DFT-HSE06 run on tetragonal TaTiO₄ (P4̄2₁m, no. 113), -1.5% (001) biaxial strain finished: magnetic moment = 0.2 μB/atom
DFT-PBE run on tetragonal MnCuSb (I4̄m2, no. 119), -2% (001) biaxial strain finished: magnetic moment = 0.0 μB/atom